DFT results

Ag16BiIn7B8S32 in I-4; HSE06; V/N 21 Å3/atom
CuBe35Se36 in Cm; r2SCAN; largest local moment 0.33 μB; μ0M 0.00 T; energy by which FM order is favored over the best competing order -6 meV per magnetic atom
LiMgIrAl in F-43m; r2SCAN; ΔHf -0.6 eV/atom
PbLa2Te4 in I-42d; r2SCAN; ε∞ (r2SCAN) 12.26